Task: estimate the r2SCAN+rVV10 result for an unsupported 6-cation-layer slab model of the brookite TiO₂ (010) surface (indexed on a 9.2 × 5.4 × 5.1 Å cell, with 5 H2O taken up on each face per 47 Å² cell) (remark: not checked against measurements).
Answer: ⟨d_M–OH⟩ for surface μ_2-OH 2.01 Å, average Bader charge of surface OH bonded to 2 cations -0.61 e, mean q_Bader of H₂O at the surface (cation coordination number 0) 0.02 e, ⟨M–H₂O⟩ bond length for surface H₂O on 1 metal center 2.12 Å and ⟨q_Bader⟩ of μ_1-H₂O at the surface 0.01 e